Task: estimate the DFT (PBE) result for cubic Hf₄Co₇Ge₆ (Im3̄m).
Answer: DOS within ~0.4 eV of E_F 0.442 states/eV per atom

Task: estimate the DFT-LDA result for AlB6N6P (Fmm2).
Answer: DOS within ~0.4 eV of E_F 0.051 states/eV per atom